According to r2SCAN meta-GGA, rhombohedral TiPd4Al3 (space group R-3m, #166) has a density of states N(E) averaged over approximately E_F ± 0.4 eV of 0.487 states/eV per atom. According to r2SCAN meta-GGA, a neutral vacant selenium site (Va_Se) (site 1 of 2) in monoclinic Cu5AsSe6 (space group C2/m, #12) (36-atom cell) has a density of states N(E) averaged over approximately E_F ± 0.4 eV of 0.436 states/eV per atom. According to HSEsol, a substitutional iodine impurity at the selenium site (I_Se) (next to 1 Nb and 2 Se) in a sheet of NbSe5 (1 in 30) has a density of states N(E) averaged over approximately E_F ± 0.4 eV of 0.139 states/eV per atom. At the mBEEF level, a neutral Se vacancy in Pd5SnSe (space group P4/mmm) (28-atom cell) shows a density of states N(E) averaged over approximately E_F ± 0.4 eV of 0.441 states/eV per atom. At the AM05 level, Zr2Pd9Ge (space group P4/mmm) shows a density of states N(E) averaged over approximately E_F ± 0.4 eV of 0.215 states/eV per atom. At the AM05 level, a substitutional titanium impurity at the hafnium site (Ti_Hf) in trigonal HfTaN2 (space group P-3m1, #164) (1 in 9) shows a density of states N(E) averaged over approximately E_F ± 0.4 eV of 0.431 states/eV per atom. At the r²SCAN+D3(BJ) level, Nb3WSe8 (space group Cm) shows a density of states N(E) averaged over approximately E_F ± 0.4 eV of 0.530 states/eV per atom. At the r2SCAN meta-GGA level, P substituting for N in Zr2InN (space group P21/m) (1 in 8) shows a density of states N(E) averaged over approximately E_F ± 0.4 eV of 0.512 states/eV per atom. At the r²SCAN+SOC level, Na substituting for Cr (12-fold site) in Cr (space group Pm-3n) (1 in 32) shows a density of states N(E) averaged over approximately E_F ± 0.4 eV of 0.831 states/eV per atom. At the r2SCAN meta-GGA level, a substitutional indium impurity at the lead site (In_Pb) (site 2 of 2) in monoclinic Pb6Se5 (space group C2/m, #12) (1 in 18) (remark: doubtful: the cells may differ in a second way, such as a distortion that only some of them made, so their differences needn't come from the stated change) shows a density of states N(E) averaged over approximately E_F ± 0.4 eV of 0.187 states/eV per atom. According to rMS-RPBEl, Pb substituting for Sn (next to 3 Ni and 3 Pd) in PdAuNiSn2 (space group P3m1) (1 in 12) has a density of states N(E) averaged over approximately E_F ± 0.4 eV of 0.376 states/eV per atom. According to HSE06 hybrid DFT, tetragonal Pt4Pd3Al (space group I4/mmm, #139) has a density of states N(E) averaged over approximately E_F ± 0.4 eV of 0.726 states/eV per atom. According to DFT (PBEsol), a neutral vacant silicon site (Va_Si) (next to 1 Co, 3 Ni, 3 Pt and 3 Si) in rhombohedral CoPtNiSi3 (space group R3m, #160) (24-atom cell) has a density of states N(E) averaged over approximately E_F ± 0.4 eV of 0.506 states/eV per atom. At the r²SCAN+SOC level, tetragonal Ca2Ni3AlSi4 (space group P-4m2, #115) shows a density of states N(E) averaged over approximately E_F ± 0.4 eV of 0.386 states/eV per atom. At the optPBE-vdW level, a substitutional ruthenium impurity at the rhodium site (Ru_Rh) in rhombohedral Rh2Cu2Zn3 (space group R-3m, #166) (25% Ru) shows a density of states N(E) averaged over approximately E_F ± 0.4 eV of 0.603 states/eV per atom. According to HSE06 hybrid DFT, a substitutional antimony impurity at the niobium site (Sb_Nb) (next to 3 C and 3 N) in trigonal Nb2MoCN2 (space group P3m1, #156) (1 in 8) has a density of states N(E) averaged over approximately E_F ± 0.4 eV of 0.078 states/eV per atom. According to r2SCAN meta-GGA, Fe5Co7Pt2 (space group C2/m) has a density of states N(E) averaged over approximately E_F ± 0.4 eV of 0.578 states/eV per atom, a spin polarization ratio near the Fermi energy of -55.05 % and a largest atomic spin magnetic moment of 3.093 μB. According to r²SCAN+rVV10, tetragonal ZrCuGeAs (space group P4/nmm, #129) has a density of states N(E) averaged over approximately E_F ± 0.4 eV of 0.155 states/eV per atom. According to DFT (PBEsol), tetragonal Ir2PtCo3 (space group P4/mmm, #123) has a density of states N(E) averaged over approximately E_F ± 0.4 eV of 1.321 states/eV per atom, a spin polarization ratio near the Fermi energy of -10.71 %, a modulus of rigidity (Hill average) of 164.7 GPa, an aggregate Young's modulus Y (VRH) of 414.1 GPa, a C11 of 563.4 GPa and a C12 of 121.2 GPa. According to HSE03, a neutral B-on-Pt antisite (12-fold site) in CaPt3B (space group Pm) (30-atom cell) has a density of states N(E) averaged over approximately E_F ± 0.4 eV of 0.251 states/eV per atom. According to HISS, tetragonal Zr2CoNiSb2 (space group I-42d, #122) has a density of states N(E) averaged over approximately E_F ± 0.4 eV of 0.321 states/eV per atom. According to r2SCAN meta-GGA, orthorhombic Ca6Pd5Ag (space group Cmmm, #65) has a density of states N(E) averaged over approximately E_F ± 0.4 eV of 0.316 states/eV per atom. At the MS1 level, fluorite-type AuIn2 shows a density of states N(E) averaged over approximately E_F ± 0.4 eV of 0.304 states/eV per atom. At the HSEsol level, rhombohedral Zr2V3Al (space group R-3m, #166) shows a density of states N(E) averaged over approximately E_F ± 0.4 eV of 1.169 states/eV per atom.